First-principles data

With DFT (r2SCAN), we obtain for sulfur at the coincidence-lattice interface of rhodium (111) with the oxygen-terminated (0001) face of α-quartz SiO2 (lowest-energy site, one solute atom per 0.81 nm², 13:4 surface unit cell match, twist angle 13.9°, SiO2 strain -1.5% and -1.5%) (remark: an idealized interface, with no sites tried inside the SiO2) a shortest S-Rh distance from the solute of 2.31 Å, a net Bader charge of the S solute of -0.33 e and a site volume of the S solute from Voronoi tessellation of 15.8 Å^3.

Calculations on Rh-site S at the coincidence interface of RhAl(110) on O-terminated α-quartz SiO2(0001) (lowest-energy site, one solute atom per 1.25 nm², 10:6 surface unit cell match, twist angle 0°, SiO2 strain 0.9% and -1.1%) with DFT (r2SCAN) (remark: an idealized interface, with no sites tried inside the SiO2; the partner has distorted) yield a shortest S-Rh distance from the solute of 2.31 Å, a shortest S-Al distance from the solute of 2.68 Å, a shortest S-O distance from the solute of 3.07 Å, a net Bader charge of the S solute of -0.58 e and a site volume of the S solute from Voronoi tessellation of 16.8 Å^3.

With DFT (r2SCAN), we obtain for sulfur at the coincidence-lattice interface between the (111) face of Rh and the (0001) face of Ti (most stable site, 1 solute atom per 1.00 nm² of interface area, commensurate at 16:13 surface cells, rotation 13.9°, ε(Ti) = 1.6% and 1.6%) (remark: an idealized interface, with no sites tried inside the Ti; a lower, rearranged form isn't counted) a shortest S-Rh distance from the solute of 2.25 Å, a shortest S-Ti distance from the solute of 2.28 Å, a net Bader charge of the S solute of -0.56 e, an atomic magnetic moment of the S solute, Hirshfeld partitioning of 0.00 μB and a site volume of the S solute from Voronoi tessellation of 12.1 Å^3.

With DFT (r2SCAN), we obtain for S-doped Σ9 (114)[1-10] symmetric tilt grain boundary of fcc Rh (most favorable segregation site, 1 solute per 1.23 nm²) a shortest S-Rh distance from the solute of 2.26 Å, a net Bader charge of the S solute of -0.33 e and a site volume of the S solute from Voronoi tessellation of 13.4 Å^3.

Calculations on S at the coincidence boundary between Rh (111) and TiN (001) (lowest-energy site, one solute atom per 1.00 nm², 16:11 surface unit cell match, twist angle 4.3°, TiN strain 2.4% and -0.8%) with DFT (r2SCAN) (remark: an idealized interface, with no sites tried inside the TiN) yield a shortest S-Rh distance from the solute of 2.36 Å, a shortest S-Ti distance from the solute of 2.88 Å, a shortest S-N distance from the solute of 3.12 Å, a net Bader charge of the S solute of -0.53 e and a site volume of the S solute from Voronoi tessellation of 14.0 Å^3.